InAl₃P₂As₂ (No. 1), neutral P_Al defect (site 3 of 3), 32-atom simulation cell, with respect to the elemental phases
functional: SG4
formation enthalpy: 2.63 eV

In₇P₃As₄ (No. 44), neutral Hᵢ defect, 28-atom simulation cell, with respect to the elemental phases
functional: r²SCAN+rVV10
remark: doubtful
formation enthalpy: 1.70 eV

YSc₂Al intermetallic (No. 123), neutral Sc_Al defect, 32-atom simulation cell, with respect to the elemental phases
functional: r²SCAN
formation enthalpy: 1.64 eV

Ca₂Zn₂SiGe (No. 187), neutral V_Ge defect, 24-atom simulation cell, with respect to the elemental phases
functional: r²SCAN
formation enthalpy: 2.53 eV

ScTi₅N₆ (scandium titanium nitride) (No. 12), neutral V_N defect (site 2 of 2), 36-atom simulation cell, with respect to the elemental phases
functional: r²SCAN
formation enthalpy: 3.25 eV

Hf₂V₃Fe intermetallic (No. 166), neutral Hf_Fe defect, 24-atom simulation cell, with respect to the elemental phases
functional: optB88-vdW
remark: doubtful: it includes the strain energy of another functional's geometry
formation enthalpy: 2.30 eV

InGa₂Al₅N₈ (indium gallium aluminum nitride) (No. 21), neutral Hᵢ defect, 32-atom simulation cell, with respect to the elemental phases
functional: N12
formation enthalpy: 2.60 eV

Hf₂TiSnS₈ (hafnium titanium tin sulfide) (No. 156), neutral Hᵢ defect, 36-atom simulation cell, with respect to the elemental phases
functional: r²SCAN+rVV10
formation enthalpy: 0.94 eV